crystal & symmetry & system & functional & distance from the C atom to its nearest neighbour, P (charge +1) [Å] & displacement of the C atom from the lattice site (charge +1) [Å] & distance from the C atom to its nearest neighbour, P (charge 0) [Å] & displacement of the C atom from the lattice site (charge 0) [Å] & distance from the C atom to its nearest neighbour, P (charge -1) [Å] & displacement of the C atom from the lattice site (charge -1) [Å] \\
\hline
zinc-blende GaP & F-43m & C on Ga's site & DD-RSH-CAM & 1.99 & 0.02 & 1.87 & 0.43 & 1.82 & 0.87 \\